Computed values

crystal	symmetry	system	functional	remark	equilibrium activation energy of diffusion by Ni vacancies, from its most stable site (Ni-rich) [eV]	equilibrium activation energy of diffusion by Si vacancies, from its most stable site (Ni-rich) [eV]	equilibrium activation energy of diffusion by Ni vacancies, from its most stable site (Si-rich) [eV]	equilibrium activation energy of diffusion by Si vacancies, from its most stable site (Si-rich) [eV]
NiSi	Pnma	dissolved Cu, rich limits set by the pure elements or spontaneous vacancies, ignoring other compounds	RPBE on r2SCAN geometries	the same calculation in r2SCAN missed its lab check	5.34	1.79	3.11	3.26